DFT results

With r²SCAN on HSE06 geometries, we obtain for a scandium-on-zirconium substitution in m-ZrO₂ (charge 0, spin 1/2, about C1 symmetry, nucleus: O with 2 Zr at 2.02 to 2.13 Å and 1 Sc at 2.06 Å, 2.79 Å from the atom with the most spin) (remark: a lower, rearranged state exists) a nuclear quadrupole coupling constant of ¹⁷O of 0.78 MHz and a net spin within the atom's Voronoi cell of 0.044 electrons.

Calculations on C on O's site next to Zr on Hf's site in monoclinic HfO2 (P21/c) (charge -1, spin 1/2, on the O site with 4 Hf at a mean 2.20 Å, about C1 symmetry, nucleus: O with 4 Hf at 2.15 to 2.23 Å, 2.68 Å from the atom with the most spin) with r²SCAN on HSE06 geometries (remark: this charge is never the stable one) yield a nuclear quadrupole coupling constant of ¹⁷O of -0.68 MHz and a net spin within the atom's Voronoi cell of 0.036 electrons.

With r²SCAN on HSE06 geometries, we obtain for a germanium-on-yttrium substitution neighboring a germanium-on-yttrium substitution in cubic Y₂O₃ (Ia3̄) (charge +1, spin 1/2, on the Y site with 6 O at a mean 2.28 Å and the Y site with 6 O at a mean 2.28 Å, about C1 symmetry, nucleus: O with 1 Ge at 1.82 Å and 2 Y at 2.26 to 2.32 Å, 1.82 Å from the atom with the most spin) (remark: this charge is never the stable one) a nuclear quadrupole coupling constant of ¹⁷O of -5.28 MHz and a net spin within the atom's Voronoi cell of 0.092 electrons.

Calculations on a chlorine-on-oxygen substitution neighboring a lithium-on-gallium substitution in monoclinic Ga₂O₃ (charge +1, spin 1, on the Ga site with 4 O at a mean 1.84 Å and the O site with 3 Ga at a mean 1.91 Å, about Cs symmetry, nucleus: O with 1 Li at 1.84 Å and 2 Ga at 1.89 to 1.99 Å, with the most spin, mean of 2 alike) with r²SCAN on HSE06 geometries yield a nuclear quadrupole coupling constant of ¹⁷O of -10.2 MHz and a net spin within the atom's Voronoi cell of 0.710 electrons.

Calculations on an yttrium-on-hafnium substitution neighboring an yttrium-on-zirconium substitution in HfZrO₄ (Pc) (polar orthorhombic phase, Hf and Zr in alternate (001) planes, charge -1, spin 1/2, about C1 symmetry, nucleus: O with 1 Hf at 2.06 Å, 1 Zr at 2.11 Å and 2 Y at 2.20 to 2.98 Å, 2.66 Å from the atom with the most spin) with r²SCAN on HSE06 geometries (remark: this charge is never the stable one) yield a nuclear quadrupole coupling constant of ¹⁷O of 1.65 MHz and a net spin within the atom's Voronoi cell of 0.075 electrons.

With r²SCAN on HSE06 geometries, we obtain for C on Al's site next to La on Al's site in α-Al2O3 (R-3c) (charge -2, spin 1/2, about C1 symmetry, nucleus: O with 3 Al at 1.77 to 1.83 Å, 2.43 Å from the atom with the most spin) a nuclear quadrupole coupling constant of ¹⁷O of 3.41 MHz and a net spin within the atom's Voronoi cell of 0.060 electrons.